ordered In0.25Ga0.375Al0.375N (space group Pm), (001) biaxial strain, ε = -0.5% / LDA / calculated band gap: 1.15 eV
In4GaAlSb6 (space group Cm), uniaxially strained by +2% along [100] / PET-OMat-S+D3(BJ) (machine-learned potential) / volume: 33.1 Å³ per atom
HfZr2VS8 (space group P3m1) / PET-OMat-S (machine-learned potential) (remark: doubtful: it includes the strain energy of another functional's geometry) / formation energy: -1.33 eV per atom
LaYO3 (space group P-3m1), (0001) biaxial strain, ε = -0.8% / LDA / mean electron effective mass: 1.07 electron masses
Nb4CP3 (space group Pmmm), at 20 GPa / PBEsol / longest distance from C to its first shell of neighbours: 2.383 Å / change in volume: -8.286 %
Ga4Al2P3As3 (space group P3m1) / GFN1-xTB (tight binding) / volume: 22.6 Å³ per atom
Mg10TlAl (space group C2) / PBE+D3(BJ) (remark: doubtful: it includes the strain energy of another functional's geometry) / formation energy: 0.02 eV per atom
Cu3PSb (space group P-6m2) / PBE+D3 / formation energy: 0.24 eV per atom